Calculated properties

[r²SCAN molecular dynamics] clean Si(100) (p(2×2), buckled dimers), one impact of a neutral 50 eV Ar atom, incident at 30° from the normal, on a line that passes 0.40 Å from Si 0.7 Å below the top and 1.33 Å from Si 1.4 Å below the top, slab at 0 K, depths below the host's highest atom, negative above it (remark: one trajectory, not a mean): E_kin of the projectile at 0.8 fs = 50.00 eV, E_kin of the projectile at 5 fs = 49.99 eV, E_kin of the projectile at 9.2 fs = 49.92 eV, E_kin of the projectile at 13.4 fs = 49.45 eV, E_kin of the projectile at 17.6 fs = 47.24 eV, E_kin of the projectile at 22.2 fs = 30.17 eV
[r²SCAN molecular dynamics] fluorinated (1̄11) surface of monoclinic HfO₂ with 18.3 fluorine atoms per square nanometer, one impact of a neutral 5 eV H atom, incident along the normal, aimed at a point 0.1 Å from the highest Hf atom, on a line that passes 0.54 Å from F 1.8 Å above the top and 0.10 Å from Hf at the top, slab at 0 K, depths below the host's highest atom, negative above it (remark: the total energy wasn't well conserved; one trajectory, not a mean): E_kin of the projectile at 0.3 fs = 5.01 eV, E_kin of the projectile at 2.3 fs = 4.97 eV, E_kin of the projectile at 4.4 fs = 4.62 eV, E_kin of the projectile at 6.6 fs = 3.69 eV, E_kin of the projectile at 8.4 fs = 2.24 eV, E_kin of the projectile at 9.3 fs = 2.69 eV
[r²SCAN molecular dynamics] clean (100)-oriented tungsten surface, one impact of a neutral 15 eV He atom, incident along the normal, on a line that passes 0.53 Å from W at the top and 1.73 Å from W 1.5 Å below the top, slab at 0 K, depths below the host's highest atom, negative above it (remark: one trajectory, not a mean): E_kin of the projectile at 0.5 fs = 14.97 eV, E_kin of the projectile at 2.9 fs = 14.91 eV, E_kin of the projectile at 5.3 fs = 14.76 eV, E_kin of the projectile at 7.8 fs = 13.63 eV, E_kin of the projectile at 10.5 fs = 2.90 eV, E_kin of the projectile at 11.5 fs = 4.24 eV
[r²SCAN molecular dynamics] clean (111)-oriented platinum surface, one impact of a neutral 4 eV Xe atom, incident at 45° from the normal, on a line that passes 1.31 Å from Pt at the top and 1.61 Å from Pt at the top, slab at 0 K, depths below the host's highest atom, negative above it (remark: one trajectory, not a mean): E_kin of the projectile at 161 fs = 2.07 eV, E_kin of the projectile at 173 fs = 2.03 eV, E_kin of the projectile at 245 fs = 2.68 eV, E_kin of the projectile at 305 fs = 2.76 eV, E_kin of the projectile at 335 fs = 2.73 eV, E_kin of the projectile at 407 fs = 2.67 eV
[r²SCAN molecular dynamics] graphite(0001) surface, one impact of a neutral 5 eV Ar atom, incident at 45° from the normal, on a line that passes 1.90 Å from C at the top and 0.92 Å from C at the top, slab at 0 K, depths below the host's highest atom, negative above it (remark: the total energy wasn't well conserved; one trajectory, not a mean): E_kin of the projectile at 80.6 fs = 2.48 eV, E_kin of the projectile at 98.8 fs = 2.65 eV, E_kin of the projectile at 117 fs = 2.73 eV, E_kin of the projectile at 135.2 fs = 2.75 eV, E_kin of the projectile at 153.3 fs = 2.76 eV
[r²SCAN molecular dynamics] a-SiO₂ with 1.4 free OH/nm², one impact of a neutral 5 eV H atom, incident along the normal, aimed at a point 0.1 Å from the highest Si atom, on a line that passes 1.28 Å from O at the top and 1.96 Å from H 0.1 Å above the top, slab at 0 K, depths below the host's highest atom, negative above it (remark: one trajectory, not a mean; a learned potential made the glass): E_kin of the projectile at 0.3 fs = 5.02 eV, E_kin of the projectile at 2.3 fs = 4.98 eV, E_kin of the projectile at 4.4 fs = 4.72 eV, E_kin of the projectile at 6.6 fs = 3.75 eV, E_kin of the projectile at 9.4 fs = 0.42 eV, E_kin of the projectile at 10.3 fs = 1.42 eV